First-principles data

Compound	Symmetry	System	Theory	Remark	Formation energy [eV per atom]
Al2InGaO6	P-6m2	-	PBE	doubtful: it includes the strain energy of another functional's geometry	-1.9
cubic TiMg	Pm-3m	-	LDA	-	0.3
orthorhombic ordered Ge0.5Si0.5O2	Cmmm	-	RPBE	doubtful: it includes the strain energy of another functional's geometry	-1.8
trigonal WReS3Te	P3m1	-	PBE+D3(BJ)	-	-0.4
cubic Mg2VO4	Fd-3m	spin-polarized, FM	revPBE	doubtful: it includes the strain energy of another functional's geometry	-2.4
monoclinic PtPdNi2Si4	Pm	-	PBEsol	-	-0.6
orthorhombic Mn2FeNi9	Cmmm	-	PBEsol	-	-0.1
tetragonal Ti4Co5Ni	P4/mmm	-	MACE-MPA-0 (machine-learned potential)	-	-0.3
rhombohedral ordered Sn0.4Si0.1Ge0.5	R3m	-	r2SCAN	-	0.1
HfGeN2	C2/m	-	r2SCAN	-	-0.7
tetragonal SrAl2SnO6	P4/mmm	-	PBE	-	-2.3
rhombohedral CuNbO3	R3c	-	MACE-MPA-0+D3(BJ) (machine-learned potential)	-	-1.9
tetragonal Sr6CN2S	P4/mmm	-	PBE	-	-0.3
rhombohedral SnCdTe2	R-3m	-	r2SCAN	doubtful: it includes the strain energy of another functional's geometry	-0.3
tetragonal Sr2TiMnO6	P4/mmm	-	PW91	not the ground state; doubtful: it includes the strain energy of another functional's geometry	-2.9
orthorhombic FePtNi2	Pmmm	-	r²SCAN+rVV10	doubtful: it includes the strain energy of another functional's geometry	-0.1
rhombohedral Ag2I3	R-3c	-	PBEsol	-	-0.3
rhombohedral ordered Cd0.5Zn0.5GeO3	R3	-	PBEsol	-	-1.6
rhombohedral Ga7N4As3	R3m	-	PBE	-	-0.1
Y3AlN4	P3m1	-	LDA	doubtful: it includes the strain energy of another functional's geometry	-1.7
rhombohedral Si2C3	R3m	-	PET-MAD-S 1.6 (machine-learned potential)	doubtful: it includes the strain energy of another functional's geometry	0.4
orthorhombic ScBO3	Pmmn	-	PBE	-	-2.9
monoclinic YLuSi2O7	C2/c	-	MACE-MPA-0 (machine-learned potential)	-	-3.4
orthorhombic FeNbO4	Cmmm	-	PBE+rVV10L	doubtful: it includes the strain energy of another functional's geometry	-2.1
rhombohedral ScAlO3	R3m	-	r2SCAN	-	-3.6
trigonal Co6Cu	P-3m1	-	PET-OMat-S (machine-learned potential)	-	0.0
tetragonal Fe2Pt3Ni3	P-4m2	-	vdW-DF-cx	-	-0.2
TaW3S8	Pmm2	-	PET-OMAD-S (machine-learned potential)	doubtful: it includes the strain energy of another functional's geometry	-1.0
rhombohedral SnBiSbTe4	R3m	-	LDA	-	-0.1
Li2CaSiO4	P3121	-	PBEsol	-	-2.8
monoclinic ordered Hf0.25Zr0.25Ti0.5O2	C2/m	-	TPSS	doubtful: it includes the strain energy of another functional's geometry	-3.3
monoclinic Zr2TiN3	P2/m	-	LDA	doubtful: it includes the strain energy of another functional's geometry	-2.1